{"compound": "α-quartz O2Si", "space_group": "P3221, no. 154", "system": "substitutional germanium on the silicon site, charge -1, spin 1/2, about C1 symmetry, nucleus: O with 1 Si at 1.59 Å and 1 Ge at 1.88 Å, 1.88 Å from the atom with the most spin, mean of 2 alike", "method": "DFT-HSE06", "remark": "a lower, rearranged state exists; the sign means little, as η is near 1", "oxygen-17 quadrupole coupling constant (QCC) [MHz]": -3.92, "nuclear quadrupole coupling asymmetry η": 0.95}
{"compound": "zircon-type HfO4Si", "system": "complex formed by interstitial hydrogen and substitutional nitrogen on the oxygen site, charge -1, spin 1/2, about C1 symmetry, nucleus: O with 1 Si at 1.61 Å and 2 Hf at 2.21 Å, 2.21 Å from the atom with the most spin", "method": "r²SCAN on HSE06 geometries", "remark": "this charge is never the stable one", "oxygen-17 quadrupole coupling constant (QCC) [MHz]": -2.40, "∫(ρ↑ − ρ↓) dV over the atom's Voronoi cell [electrons]": 0.032}
{"compound": "GaInO4Zn", "space_group": "P2/m, no. 10", "system": "complex formed by antisite zinc on the gallium sublattice and antisite zinc on the gallium sublattice, Ga and Zn ordered in rows, charge -1, spin 1/2, about Cs symmetry, nucleus: O with 1 Zn at 1.98 Å and 3 In at 2.17 Å, 2.87 Å from the atom with the most spin", "method": "r²SCAN on HSE06 geometries", "oxygen-17 quadrupole coupling constant (QCC) [MHz]": -0.52, "∫(ρ↑ − ρ↓) dV over the atom's Voronoi cell [electrons]": 0.048}
{"compound": "monoclinic HfO2", "system": "substitutional chromium on the hafnium site, charge -2, spin 2, about C1 symmetry, nucleus: O with 3 Hf at 2.05 to 2.17 Å, 2.76 Å from the atom with the most spin", "method": "r²SCAN on HSE06 geometries", "oxygen-17 quadrupole coupling constant (QCC) [MHz]": 0.74, "∫(ρ↑ − ρ↓) dV over the atom's Voronoi cell [electrons]": 0.027}
{"compound": "monoclinic ZrO2", "space_group": "P21/c", "system": "interstitial O, charge +1, spin 1/2, about C1 symmetry, nucleus: O with 1 O at 1.36 Å and 3 Zr at 2.19 to 2.79 Å, part of the defect and with the most spin", "method": "r²SCAN on HSE06 geometries", "remark": "this charge is never the stable one; the sign means little, as η is near 1", "oxygen-17 quadrupole coupling constant (QCC) [MHz]": 13.6}
{"compound": "rutile TiO2", "space_group": "P42/mnm", "system": "vacancy of Ti, charge 0, spin 1, about C1 symmetry, nucleus: O with 2 Ti at 1.80 Å, 2.49 Å from the atom with the most spin", "method": "r²SCAN on HSE06 geometries", "remark": "the state is in doubt", "oxygen-17 quadrupole coupling constant (QCC) [MHz]": -0.90, "∫(ρ↑ − ρ↓) dV over the atom's Voronoi cell [electrons]": 0.017}
{"compound": "α-Al2O3", "space_group": "R-3c", "system": "interstitial C, charge +1, spin 1/2, about C1 symmetry, nucleus: O with 1 C at 1.45 Å and 3 Al at 1.94 to 2.08 Å, 1.45 Å from the atom with the most spin", "method": "r²SCAN on HSE06 geometries", "remark": "this charge is never the stable one", "oxygen-17 quadrupole coupling constant (QCC) [MHz]": -6.79, "∫(ρ↑ − ρ↓) dV over the atom's Voronoi cell [electrons]": 0.048}
{"compound": "HfO4Zr", "space_group": "Pc, no. 7", "system": "oxygen interstitial, polar orthorhombic phase, Hf and Zr in alternate (001) planes, charge +1, spin 1/2, about C1 symmetry, nucleus: O with 2 Zr at 2.04 to 2.21 Å and 1 Hf at 2.14 Å, 2.45 Å from the atom with the most spin", "method": "r²SCAN on HSE06 geometries", "remark": "this charge is never the stable one", "oxygen-17 quadrupole coupling constant (QCC) [MHz]": 1.13, "∫(ρ↑ − ρ↓) dV over the atom's Voronoi cell [electrons]": 0.055}
{"compound": "wurtzite ZnO", "space_group": "P63mc", "system": "Pt on Zn's site, charge +2, spin 1, about C3v symmetry, nucleus: O with 4 Zn at 1.94 to 1.98 Å, 4.97 Å from the atom with the most spin, mean of 6 alike", "method": "r²SCAN on HSE06 geometries", "remark": "the ground state is unsure", "oxygen-17 quadrupole coupling constant (QCC) [MHz]": -0.39, "∫(ρ↑ − ρ↓) dV over the atom's Voronoi cell [electrons]": 0.012}